Simulation summary

## luzonite-type Ga0.75Al0.25As, Pt on the Ga site (Pt_Ga), ordered alloy
r²SCAN results
shortest Pt–As bond length, q = +2: 2.43 Å
Pt displacement from the ideal lattice site, charge state +2: 0.07 Å
shortest Pt–As bond length, q = -2: 2.42 Å
Pt displacement from the ideal lattice site, charge state -2: 0.05 Å